{"compound": "m-hafnium oxide", "system": "(In_Hf–In_Hf) defect complex, charge -1, spin 1/2, about C1 symmetry, nucleus: O with 3 Hf at 2.04 to 2.15 Å, 2.74 Å from the atom with the most spin", "method": "DFT-HSE06", "remark": "this charge is never the stable one", "p-projected spin magnetization within the atom's PAW sphere [electrons]": 0.045}